Relaxed structures from a DFT study of Be on Ga's site at the Ga core of the 90° Shockley partial in GaSb (F-43m)

They can include metastable forms and reference structures, such as a clean host or a free molecule. Learned potentials proposed many of the starting structures, and made any amorphous part.

The defect in the dipole's cell (BeGa287Sb288, charge +1), relaxed in r2SCAN:
576
Lattice="21.2393 -21.3152 0.0118 23.7565 21.3152 -0.032 0 0 17.3492" pbc="T T T"
Sb 22.12 -18.206 0.014
Ga 24.6 -17.31 0.013
Sb 24.486 -14.652 0.01
Sb 16.97 -14.636 0.012
Ga 19.479 -13.747 0.014
Ga 26.956 -13.722 0.003
Sb 11.881 -11.093 0.022
Sb 19.441 -11.083 0.01
Sb 26.918 -11.08 0.002
Ga 21.951 -10.205 0.007
Sb 29.426 -7.572 -0.004
Sb 21.982 -7.543 0.006
Ga 24.491 -6.657 0.003
Ga 31.919 -6.714 0.016
Ga 9.31 -6.612 0.017
Ga 16.981 -6.636 0
Sb 31.965 -4.061 0.016
Sb 24.61 -3.995 0.001
Sb 9.223 -3.943 0.017
Ga 4.151 -3.103 0.018
Ga 19.654 -3.102 -0.001
Ga 27.121 -3.101 -0.006
Sb 20.005 -0.454 -0.004
Ga 1.231 0.45 0.031
Sb 22.851 3.105 -0.006
Sb 38.348 3.06 0.006
Ga 17.925 4.031 -0.008
Ga 25.375 4.009 -0.006
Ga 40.844 4.018 -0.009
Sb 33.097 6.604 0.023
Sb 18.061 6.671 -0.005
Sb 25.501 6.667 -0.003
Ga 28.022 7.547 0.001
Ga 35.626 7.526 -0.005
Ga 20.54 7.553 -0.006
Sb 20.574 10.203 0.001
Sb 28.066 10.213 -0.001
Ga 15.608 11.029 0.02
Ga 23.06 11.103 -0.008
Ga 30.583 11.101 0.012
Sb 23.024 13.761 -0.01
Sb 30.561 13.773 -0.004
Ga 18.054 14.563 -0.016
Ga 25.517 14.654 -0.012
Sb 25.409 17.314 -0.018
Ga 20.402 18.177 -0.017
Sb 3.775 -0.446 0.095
Ga 8.607 0.44 0.081
Ga 33.072 3.909 0.069
Sb 15.583 13.669 0.065
Ga 34.464 -3.268 0.187
Ga 14.965 0.74 0.32
Sb 34.985 -0.687 0.697
Ga 12.675 0.674 1.337
Sb 37.625 -0.665 1.918
Sb 13.23 -3.849 2.005
Sb 11.879 3.161 2.018
Sb 30.628 -11.111 2.145
Ga 13.174 -6.541 2.096
Ga 15.855 -3.026 2.135
Sb 31.103 -0.504 2.119
Sb 23.727 -0.443 2.147
Ga 26.277 0.459 2.09
Ga 42.513 0.47 2.139
Sb 26.635 3.105 2.15
Ga 7.048 4.052 2.113
Ga 14.313 4.121 2.074
Ga 9.426 7.573 2.094
Ga 24.123 18.192 2.149
Sb 18.386 -18.193 2.179
Ga 20.878 -17.293 2.183
Sb 20.748 -14.639 2.179
Sb 28.19 -14.625 2.154
Ga 15.654 -13.791 2.181
Ga 23.243 -13.756 2.175
Sb 15.649 -11.101 2.172
Sb 23.198 -11.099 2.172
Ga 33.134 -10.312 2.151
Ga 10.622 -10.159 2.194
Ga 18.173 -10.203 2.181
Ga 25.689 -10.206 2.173
Sb 33.116 -7.681 2.161
Sb 25.713 -7.553 2.17
Sb 10.637 -7.459 2.181
Sb 18.21 -7.528 2.185
Ga 20.739 -6.655 2.177
Ga 28.209 -6.679 2.162
Sb 5.458 -3.966 2.195
Sb 20.865 -3.99 2.182
Sb 28.302 -4.022 2.163
Ga 38.003 -3.281 2.167
Ga 30.797 -3.164 2.187
Ga 23.392 -3.094 2.167
Ga 7.969 -3.021 2.228
Sb 16.401 -0.405 2.229
Ga 5.084 0.458 2.248
Ga 18.897 0.452 2.198
Sb 4.604 3.103 2.169
Sb 19.128 3.107 2.155
Ga 36.932 3.86 2.168
Ga 21.627 3.997 2.159
Ga 29.205 3.966 2.159
Sb 29.296 6.642 2.162
Sb 36.883 6.571 2.157
Sb 14.347 6.74 2.159
Sb 21.761 6.653 2.164
Ga 16.843 7.541 2.164
Ga 31.839 7.506 2.205
Ga 24.258 7.557 2.165
Sb 16.853 10.179 2.186
Sb 24.305 10.219 2.165
Sb 31.869 10.203 2.179
Ga 19.329 11.075 2.169
Ga 26.81 11.113 2.164
Sb 19.291 13.725 2.169
Sb 26.789 13.778 2.161
Ga 21.765 14.63 2.161
Ga 29.298 14.682 2.167
Sb 21.652 17.286 2.151
Sb 23.776 20.852 2.158
Ga 35.588 -6.827 2.273
Sb 34.286 3.007 2.291
Sb 35.559 -4.194 2.374
Sb 7.674 -0.358 2.412
Ga 33.547 0.44 2.613
Sb 12.672 -0.369 3.87
Ga 12.076 -2.966 4.227
Sb 41.227 -0.467 4.245
Ga 29.871 0.442 4.241
Ga 38.651 0.45 4.199
Ga 10.682 4.097 4.218
Ga 24.609 -17.305 4.349
Sb 24.479 -14.656 4.344
Sb 16.967 -14.648 4.344
Ga 19.478 -13.758 4.345
Ga 26.961 -13.772 4.337
Sb 19.443 -11.095 4.343
Sb 26.905 -11.125 4.336
Ga 29.391 -10.263 4.32
Ga 14.392 -10.154 4.33
Ga 21.953 -10.214 4.341
Sb 21.987 -7.554 4.339
Sb 29.381 -7.629 4.329
Sb 14.411 -7.458 4.303
Ga 31.884 -6.865 4.33
Ga 24.49 -6.658 4.336
Ga 16.956 -6.598 4.35
Sb 31.882 -4.245 4.329
Sb 24.608 -4.001 4.331
Ga 19.62 -3.081 4.346
Ga 27.113 -3.111 4.328
Sb 27.382 -0.456 4.3
Ga 1.25 0.459 4.329
Sb 15.434 3.11 4.261
Sb 22.86 3.106 4.325
Sb 38.318 3.095 4.32
Sb 8.207 3.223 4.323
Ga 17.922 3.978 4.329
Ga 25.387 4.004 4.319
Ga 40.841 4.006 4.308
Sb 18.035 6.634 4.338
Sb 10.655 6.728 4.258
Sb 25.514 6.669 4.326
Ga 20.524 7.525 4.332
Ga 35.627 7.51 4.336
Ga 13.135 7.581 4.329
Ga 28.037 7.56 4.326
Sb 13.119 10.207 4.34
Sb 20.562 10.18 4.333
Sb 28.089 10.235 4.328
Ga 23.048 11.088 4.334
Ga 30.611 11.144 4.337
Sb 23.013 13.747 4.33
Sb 30.622 13.834 4.329
Ga 18.054 14.586 4.347
Ga 25.505 14.64 4.327
Sb 25.388 17.298 4.319
Ga 20.409 18.195 4.314
Sb 22.129 -18.202 4.35
Sb 11.881 -11.103 4.355
Ga 9.389 -6.497 4.358
Sb 39.217 -4.079 4.362
Sb 17.046 -3.923 4.356
Sb 9.414 -3.786 4.359
Ga 4.12 -3.117 4.352
Sb 3.759 -0.457 4.353
Sb 19.987 -0.434 4.417
Ga 15.157 0.44 4.389
Ga 22.537 0.455 4.354
Sb 30.433 3.06 4.356
Sb 33.09 6.594 4.405
Ga 15.621 11.018 4.364
Sb 15.603 13.648 4.405
Ga 34.291 -3.297 4.541
Ga 33.054 3.897 4.465
Ga 8.787 0.656 4.682
Sb 33.801 -0.702 5.066
Ga 11.071 0.648 5.694
Sb 31.149 -0.68 6.26
Sb 37.666 -0.509 6.432
Ga 42.492 0.456 6.419
Sb 11.826 3.137 6.375
Ga 9.431 7.566 6.446
Sb 18.36 -18.204 6.514
Ga 20.86 -17.307 6.518
Sb 20.736 -14.649 6.518
Sb 28.186 -14.615 6.524
Ga 23.234 -13.769 6.516
Ga 15.701 -13.739 6.512
Sb 15.671 -11.066 6.496
Sb 23.188 -11.111 6.513
Sb 30.63 -11.111 6.489
Ga 33.121 -10.267 6.522
Ga 10.622 -10.166 6.523
Ga 18.192 -10.189 6.509
Ga 25.679 -10.224 6.503
Sb 25.696 -7.573 6.506
Sb 33.11 -7.638 6.53
Sb 10.635 -7.468 6.523
Sb 18.226 -7.524 6.503
Ga 20.751 -6.654 6.505
Ga 28.191 -6.718 6.501
Ga 13.169 -6.548 6.493
Sb 28.253 -4.074 6.503
Sb 5.432 -3.999 6.512
Sb 20.877 -3.995 6.501
Sb 13.219 -3.854 6.48
Ga 30.744 -3.283 6.479
Ga 37.962 -3.176 6.509
Ga 23.404 -3.099 6.502
Ga 7.93 -3.047 6.509
Sb 23.749 -0.45 6.513
Ga 26.257 0.477 6.491
Sb 4.596 3.116 6.511
Sb 19.124 3.093 6.505
Sb 26.611 3.12 6.501
Ga 14.314 3.996 6.463
Ga 21.634 3.984 6.495
Ga 29.163 4.003 6.494
Ga 37.038 3.988 6.527
Ga 7.049 4.065 6.52
Sb 14.331 6.647 6.486
Sb 21.757 6.646 6.502
Sb 29.28 6.668 6.504
Sb 36.948 6.658 6.503
Ga 16.82 7.513 6.511
Ga 24.26 7.543 6.496
Ga 31.816 7.544 6.541
Sb 16.843 10.157 6.532
Sb 24.302 10.205 6.499
Sb 31.86 10.227 6.515
Ga 19.327 11.049 6.503
Ga 26.808 11.095 6.497
Sb 19.3 13.697 6.5
Sb 26.778 13.759 6.493
Ga 21.764 14.638 6.496
Ga 29.284 14.654 6.492
Sb 21.656 17.299 6.488
Ga 24.13 18.204 6.488
Sb 23.8 20.868 6.465
Ga 35.597 -6.814 6.579
Sb 35.567 -4.181 6.649
Ga 15.812 -3.001 6.551
Sb 7.34 -0.431 6.617
Ga 4.859 0.456 6.557
Ga 18.676 0.452 6.578
Sb 34.518 3.059 6.635
Sb 16.074 -0.341 6.734
Ga 35.238 0.485 6.945
Sb 11.069 -0.405 8.21
Ga 30.136 0.446 8.541
Sb 14.443 -7.505 8.642
Ga 11.724 -2.999 8.556
Sb 27.55 -0.459 8.592
Sb 41.386 -0.469 8.625
Ga 38.902 0.432 8.553
Sb 30.47 3.09 8.634
Ga 10.698 4.078 8.565
Sb 10.647 6.708 8.616
Sb 22.122 -18.205 8.69
Ga 24.602 -17.309 8.691
Sb 24.486 -14.652 8.685
Sb 16.97 -14.636 8.686
Ga 19.48 -13.747 8.688
Ga 26.955 -13.721 8.68
Sb 11.881 -11.093 8.696
Sb 19.441 -11.083 8.684
Sb 26.918 -11.079 8.676
Ga 14.403 -10.186 8.67
Ga 21.951 -10.205 8.681
Ga 29.414 -10.218 8.66
Sb 29.426 -7.572 8.671
Sb 21.983 -7.543 8.681
Ga 24.491 -6.657 8.677
Ga 31.92 -6.717 8.694
Ga 9.308 -6.616 8.692
Ga 16.98 -6.634 8.677
Sb 31.966 -4.064 8.692
Sb 39.207 -4.108 8.654
Sb 17.101 -3.97 8.673
Sb 24.61 -3.995 8.676
Sb 9.22 -3.948 8.695
Ga 4.151 -3.102 8.694
Ga 19.653 -3.103 8.675
Ga 27.121 -3.101 8.668
Sb 20.006 -0.456 8.676
Ga 1.232 0.451 8.708
Ga 22.52 0.458 8.657
Sb 8.271 3.111 8.662
Sb 22.847 3.106 8.675
Sb 38.348 3.06 8.68
Sb 15.516 3.236 8.689
Ga 33.071 3.909 8.743
Ga 17.994 4.048 8.676
Ga 25.373 4.009 8.67
Ga 40.844 4.018 8.665
Sb 33.097 6.604 8.698
Sb 18.067 6.683 8.684
Sb 25.5 6.667 8.673
Ga 13.139 7.537 8.658
Ga 28.022 7.546 8.676
Ga 35.626 7.526 8.669
Ga 20.55 7.558 8.673
Sb 13.125 10.168 8.661
Sb 20.576 10.207 8.678
Sb 28.065 10.212 8.674
Ga 15.611 11.031 8.702
Ga 23.062 11.104 8.668
Ga 30.582 11.099 8.687
Sb 15.584 13.671 8.741
Sb 23.025 13.763 8.665
Sb 30.559 13.771 8.671
Ga 18.055 14.564 8.66
Ga 25.518 14.655 8.664
Sb 25.41 17.315 8.657
Ga 20.403 18.178 8.658
Sb 3.775 -0.445 8.774
Ga 8.598 0.435 8.759
Ga 34.465 -3.268 8.862
Ga 14.949 0.674 9.005
Sb 34.985 -0.687 9.371
Ga 12.66 0.668 10.02
Sb 37.625 -0.665 10.593
Sb 13.23 -3.845 10.687
Sb 11.883 3.157 10.712
Sb 28.19 -14.622 10.831
Sb 15.649 -11.101 10.847
Sb 23.198 -11.099 10.846
Sb 30.628 -11.11 10.824
Ga 33.133 -10.311 10.845
Ga 25.689 -10.206 10.848
Sb 33.115 -7.68 10.843
Sb 25.713 -7.553 10.845
Ga 28.209 -6.679 10.837
Ga 13.174 -6.538 10.773
Sb 28.302 -4.022 10.837
Ga 38.003 -3.281 10.843
Ga 23.392 -3.094 10.841
Ga 15.856 -3.021 10.822
Sb 31.103 -0.504 10.794
Sb 23.727 -0.443 10.823
Ga 26.277 0.459 10.764
Ga 42.513 0.47 10.814
Sb 4.604 3.103 10.85
Sb 26.634 3.106 10.825
Ga 36.932 3.86 10.842
Ga 21.629 3.997 10.847
Ga 29.205 3.966 10.833
Ga 7.046 4.056 10.805
Sb 29.296 6.642 10.836
Sb 36.883 6.571 10.831
Sb 21.761 6.654 10.844
Ga 9.426 7.574 10.788
Ga 24.259 7.558 10.841
Sb 24.305 10.219 10.841
Ga 19.329 11.075 10.847
Ga 26.81 11.114 10.84
Sb 19.29 13.725 10.845
Sb 26.79 13.779 10.836
Ga 21.765 14.63 10.836
Ga 29.298 14.683 10.843
Sb 21.652 17.286 10.825
Ga 24.122 18.192 10.823
Sb 23.776 20.852 10.833
Sb 18.386 -18.193 10.854
Ga 20.877 -17.292 10.858
Sb 20.748 -14.639 10.853
Ga 15.654 -13.791 10.855
Ga 23.243 -13.756 10.85
Ga 10.623 -10.159 10.868
Ga 18.173 -10.203 10.855
Sb 10.637 -7.46 10.856
Sb 18.211 -7.529 10.86
Ga 20.739 -6.655 10.851
Sb 5.459 -3.965 10.87
Sb 20.865 -3.99 10.857
Ga 30.797 -3.163 10.862
Ga 7.968 -3.018 10.905
Sb 16.398 -0.401 10.934
Ga 5.088 0.459 10.927
Ga 18.895 0.454 10.874
Sb 19.129 3.108 10.861
Ga 14.316 4.116 10.861
Sb 14.344 6.737 10.857
Ga 16.841 7.539 10.858
Ga 31.839 7.506 10.879
Sb 16.852 10.178 10.867
Sb 31.869 10.203 10.854
Ga 35.588 -6.827 10.95
Sb 35.559 -4.194 11.049
Sb 34.286 3.007 10.965
Sb 7.679 -0.354 11.098
Ga 33.548 0.44 11.287
Sb 12.678 -0.356 12.557
Ga 12.073 -2.953 12.906
Sb 41.226 -0.468 12.92
Ga 29.871 0.443 12.914
Ga 38.651 0.45 12.874
Ga 10.708 4.084 12.944
Sb 10.668 6.721 12.937
Sb 22.127 -18.203 13.026
Ga 24.606 -17.305 13.027
Sb 24.479 -14.655 13.02
Sb 16.967 -14.648 13.018
Ga 19.478 -13.758 13.019
Ga 26.961 -13.771 13.016
Sb 11.881 -11.103 13.03
Sb 19.443 -11.095 13.017
Sb 26.905 -11.124 13.012
Ga 29.391 -10.263 12.999
Ga 14.392 -10.154 13.005
Ga 21.953 -10.214 13.015
Sb 21.987 -7.554 13.013
Sb 29.381 -7.628 13.005
Sb 14.411 -7.458 12.979
Ga 31.882 -6.861 13.009
Ga 24.49 -6.658 13.011
Ga 16.957 -6.6 13.025
Ga 9.39 -6.496 13.033
Sb 31.881 -4.242 13.005
Sb 39.216 -4.08 13.037
Sb 24.608 -4.001 13.006
Sb 17.048 -3.927 13.035
Sb 9.414 -3.785 13.035
Ga 4.12 -3.117 13.027
Ga 19.62 -3.079 13.022
Ga 27.113 -3.11 13.002
Sb 3.76 -0.457 13.029
Sb 27.382 -0.455 12.975
Ga 1.25 0.459 13.005
Ga 22.534 0.455 13.029
Sb 22.863 3.106 13.008
Sb 30.433 3.06 13.03
Sb 38.317 3.095 12.995
Sb 8.221 3.228 13.005
Ga 17.867 3.967 13.016
Ga 25.39 4.004 12.996
Ga 40.841 4.006 12.983
Sb 18.031 6.627 13.027
Sb 25.515 6.67 13.002
Ga 20.516 7.522 13.01
Ga 35.627 7.51 13.01
Ga 28.038 7.56 13
Sb 13.123 10.188 13.025
Sb 20.56 10.177 13.01
Sb 28.089 10.235 13.002
Ga 15.618 11.016 13.045
Ga 23.046 11.087 13.009
Ga 30.611 11.145 13.012
Sb 23.013 13.746 13.005
Sb 30.623 13.835 13.003
Ga 18.054 14.584 13.023
Ga 25.505 14.64 13.002
Sb 25.387 17.298 12.994
Ga 20.409 18.194 12.989
Sb 19.984 -0.432 13.095
Ga 15.153 0.508 13.074
Sb 15.358 3.179 13.1
Ga 33.054 3.897 13.14
Sb 33.091 6.594 13.08
Ga 13.158 7.557 13.059
Sb 15.602 13.646 13.081
Ga 34.29 -3.296 13.216
Ga 8.814 0.666 13.364
Sb 33.801 -0.701 13.741
Ga 11.104 0.727 14.378
Sb 31.148 -0.677 14.935
Sb 11.986 3.176 15.046
Sb 37.665 -0.509 15.107
Ga 42.49 0.455 15.093
Be 14.296 4.011 15.13
Ga 9.439 7.56 15.122
Sb 23.798 20.866 15.139
Sb 18.359 -18.204 15.189
Ga 20.858 -17.307 15.193
Sb 20.735 -14.649 15.193
Sb 28.19 -14.615 15.199
Ga 23.233 -13.769 15.191
Ga 15.701 -13.74 15.186
Sb 15.672 -11.067 15.17
Sb 23.187 -11.111 15.187
Sb 30.633 -11.115 15.164
Ga 33.123 -10.268 15.197
Ga 10.623 -10.165 15.198
Ga 18.192 -10.191 15.183
Ga 25.678 -10.223 15.178
Sb 25.695 -7.573 15.181
Sb 33.11 -7.639 15.205
Sb 10.636 -7.468 15.197
Sb 18.227 -7.527 15.177
Ga 20.752 -6.654 15.18
Ga 28.19 -6.718 15.176
Ga 13.169 -6.544 15.167
Sb 28.252 -4.073 15.177
Sb 5.433 -3.997 15.186
Sb 20.878 -3.995 15.175
Sb 13.221 -3.85 15.152
Ga 30.742 -3.28 15.154
Ga 37.962 -3.177 15.184
Ga 23.404 -3.099 15.177
Ga 7.932 -3.044 15.182
Ga 15.813 -2.991 15.223
Sb 23.749 -0.451 15.187
Ga 4.867 0.456 15.231
Ga 26.257 0.477 15.166
Sb 4.597 3.116 15.186
Sb 19.111 3.102 15.182
Sb 26.615 3.12 15.176
Ga 21.622 3.982 15.171
Ga 29.166 4.003 15.169
Ga 37.038 3.988 15.201
Ga 7.051 4.065 15.195
Sb 14.327 6.48 15.158
Sb 21.756 6.645 15.176
Sb 29.281 6.668 15.179
Sb 36.948 6.658 15.178
Ga 16.762 7.481 15.186
Ga 24.257 7.542 15.171
Ga 31.817 7.545 15.216
Sb 16.833 10.132 15.207
Sb 24.303 10.205 15.174
Sb 31.861 10.227 15.19
Ga 19.314 11.035 15.178
Ga 26.808 11.095 15.172
Sb 19.295 13.687 15.175
Sb 26.779 13.76 15.168
Ga 21.76 14.632 15.171
Ga 29.285 14.655 15.166
Sb 21.654 17.295 15.162
Ga 24.128 18.201 15.162
Ga 35.596 -6.813 15.254
Sb 35.566 -4.181 15.323
Sb 7.35 -0.427 15.287
Ga 18.666 0.461 15.252
Sb 34.518 3.059 15.309
Sb 16.064 -0.334 15.406
Ga 35.238 0.485 15.62
Sb 11.078 -0.389 16.875
Ga 11.727 -2.987 17.225
Ga 30.136 0.447 17.217
Ga 38.902 0.432 17.227
Sb 15.43 3.295 17.198
Ga 10.728 4.062 17.183
Ga 14.403 -10.187 17.344
Ga 29.414 -10.219 17.331
Sb 14.444 -7.506 17.314
Sb 39.207 -4.109 17.328
Sb 17.103 -3.973 17.341
Sb 27.55 -0.459 17.267
Sb 41.385 -0.47 17.3
Ga 22.518 0.458 17.331
Sb 8.29 3.114 17.326
Sb 30.471 3.09 17.31
Sb 10.659 6.696 17.286
Ga 13.162 7.511 17.277
Sb 13.129 10.148 17.325
